PBE0-D3(BJ) gives gaseous Se(SMe)2 an interatomic distance between the central selenium atom and the sulfur atom of the ligand of 2.182 Å, an IAO charge on the central Se of 0.08 e and a Bader charge of the central Se atom of 0.21 e.